Simulation summary

Al3Hf in I4/mmm, free-standing 0.44 nm diameter [001] nanowire, D022 structure, 8 atoms per repeat, as Al6Hf2 by DFT (r2SCAN) (remark: this method missed its lab check on elements' work functions; partly reconstructed from the ideal cut; magnetic here, unlike the bulk, perhaps spuriously) → work function 4.22 eV
iridium monosilicide (IrSi) in #62, unsupported Ø 1.07 nm nanowire with [001] axial orientation, made, Ir₂₀Si₂₀ per period, 40 atoms in total by RPBE on rescaled r²SCAN geometries (remark: this method missed its lab check on elements' work functions) → work function 4.68 eV
Ni₂Al₃ in #164, unsupported (101̄0) film with a thickness of 1.11 nm, made, 10 atomic planes, top and bottom surfaces terminated by aluminum by DFT (r2SCAN) (remark: this method missed its lab check on elements' work functions) → work function 4.03 eV
initially bare Ag(111), after adsorbing 10.4 O per nm², 0.86 nm² cell by RPBE//r²SCAN+rVV10 (remark: a rebuilt layer, which a real surface needn't reach; r2SCAN+rVV10 missed its lab check on level shifts) → work function 4.80 eV, change in work function from the unmodified surface 0.54 eV
molybdenum disilicide (MoSi₂) in #139, unsupported (101) film with a thickness of 1.19 nm, made, 12 atomic layers, Si termination top and bottom, bulk-truncated d12(Si–Mo) = 0.99 Å, ordered Cl adatoms (7.4 nm⁻²) on the top face only by PBEsol on rescaled r²SCAN geometries (remark: this method missed its lab check on elements' work functions) → work function (mean of the top and bottom faces) 4.57 eV
tantalum arsenide (TaAs) in #109, unsupported (001) film with a thickness of 1.17 nm, made, asymmetric slab of 8 atomic layers, ordered F adlayer (8.4 atoms/nm²) on the Ta-terminated top surface by PBEsol on rescaled r²SCAN geometries (remark: this method missed its lab check on elements' work functions) → work function (mean of the top and bottom faces) 5.58 eV
initially bare Rh(100), after adsorbing 3.5 Cl per nm², 1.15 nm² cell by RPBE//r²SCAN+rVV10 (remark: r2SCAN+rVV10 missed its lab check on level shifts) → work function 4.71 eV, change in work function from the unmodified surface -0.21 eV
Ni2Si in Pnma, free-standing 1.05 nm diameter [010] nanowire, 30 atoms per repeat, as Ni20Si10 by PBEsol on rescaled r²SCAN geometries (remark: this method missed its lab check on elements' work functions) → work function 4.70 eV
zirconium trialuminide (Al₃Zr) in #139, unsupported Ø 1.15 nm nanowire with [100] axial orientation, made, D0₂₃ structure, repeat unit Al₁₈Zr₆ (24 atoms) by PBEsol on rescaled r²SCAN geometries (remark: this method missed its lab check on elements' work functions) → work function 3.98 eV
titanium nitride (TiN) in #225, unsupported Ø 1.26 nm nanowire with [111] axial orientation, made, Ti₄₈N₄₈ per period, 96 atoms in total by RPBE on rescaled r²SCAN geometries (remark: this method missed its lab check on elements' work functions) → work function 3.13 eV
titanium (Ti) in #194, unsupported (0001) film with a thickness of 1.16 nm, made, number of atomic layers N = 5 by DFT (r2SCAN) (remark: this method missed its lab check on elements' work functions; magnetic here, unlike the bulk, perhaps spuriously) → work function 4.02 eV
clean Mo(211) surface, A = 0.97 nm² per surface cell by r²SCAN+rVV10 (remark: r2SCAN+rVV10's magnetism here may be an artefact) → work function 4.20 eV
adlayer of acac on Pt(111), 1.69 nm² cell, acac: acetylacetonate by rev-vdW-DF2 → work function (4.1 per nm²) 4.93 eV, mean Bader charge per adsorbate (4.1 per nm²) -0.30 e, work function (5.3 per nm²) 5.34 eV, mean Bader charge per adsorbate (5.3 per nm²) -0.28 e
molybdenum phosphide (MoP) in #187, unsupported (112̄0) film with a thickness of 0.65 nm, made, slab of 4 atomic layers, ordered O adlayer (5.6 atoms/nm²) on the top surface by RPBE on rescaled r²SCAN geometries (remark: this method missed its lab check on elements' work functions) → work function (mean of the top and bottom faces) 5.19 eV
titanium aluminide (TiAl) in #123, unsupported (110) film with a thickness of 1.27 nm, made, hkl in the 4-atom cell basis, number of atomic layers = 9, both surfaces terminated by Al by RPBE on rescaled r²SCAN geometries (remark: this method missed its lab check on elements' work functions) → work function 4.05 eV
initially adsorbate-free CoSi₂(111) with an outermost Si-Co-Si trilayer, bearing 16.4 adsorbed Br atoms per nm², A = 1.10 nm² per surface cell by rev-vdW-DF2//r²SCAN+rVV10 (remark: a rebuilt layer, which a real surface needn't reach; r2SCAN+rVV10's magnetism here may be an artefact) → work function 5.14 eV, change in work function from the unmodified surface -0.16 eV